- Ti2TaCo6Al3 (Pmm2), +1% biaxial strain in the (001) plane: PBEsol density of electronic states g(E) within roughly 0.4 eV on either side of the Fermi level 0.749 states/eV per atom, spin polarisation near the Fermi level -0.25 %, largest atomic spin magnetic moment 0.306 Bohr magnetons, ΔE vs. the undeformed cell 2.117 meV per atom, average in-plane normal stress (+ tensile, − compressive) 2.399 GPa
- PbMgSeTe (P3m1): PBEsol cell parameter a 4.291 Å, unit-cell parameter c 8.585 Å, density 5.313 g/cc, mean nearest-neighbour distance 2.762 Å, shortest bond length from Pb to its first coordination sphere 3.004 Å, longest center-to-vertex distance in the Pb coordination polyhedron 3.308 Å
- tetragonal zirconia, under uniaxial strain of +1% in the [110] direction: GW (G0W0@PBE) calculated band-gap energy 5.44 eV; vs measured: unstrained ZrO2 (tetragonal, P42/nmc): band gap 5.8 eV
- SnSi7C8 (P3m1), under uniaxial strain of +3% in the [11-20] direction: PBE average strain perpendicular to the loading direction -0.460 %
- Ba2CdGe2O7 (P-421m): PBEsol atomic volume 17.2 A^3/atom
- Al2PAs (R3m), -1% biaxial strain in the (0001) plane: PBEsol ΔE vs. the undeformed cell 2.436 meV per atom, average in-plane normal stress (+ tensile, − compressive) -1.775 GPa
- Ag2PbGeS4 (Ama2): r²SCAN calculated Eg (direct) 1.796 eV; vs measured: band gap 1.68 eV (orthorhombic)
- TiSn2HfO8 (P-1): BLYP conduction-band effective mass 1.08 m_0
- InAlO3 (R3c), (0001) in-plane biaxial strain of +2.25%: PBEsol cell parameter a 5.266 Å, unit-cell parameter c 13.12 Å, density 5.998 g/cc, mean nearest-neighbour distance 1.960 Å, shortest bond length from O to its first coordination sphere 1.917 Å, longest center-to-vertex distance in the O coordination polyhedron 2.306 Å
- RuCoSi4 (R-3m), pressure: 4 GPa: vdW-DF-cx density of electronic states g(E) within roughly 0.4 eV on either side of the Fermi level 0.385 states/eV per atom
- BaPbSr2Hf4O12 (I4/mmm): r²SCAN atomic volume 14.0 A^3/atom
- PbGeSeS3 (P1): PET-MAD-S 1.6 (machine-learned potential) lowest ω_opt(Γ) (< 0 if imaginary) 55.01 cm^-1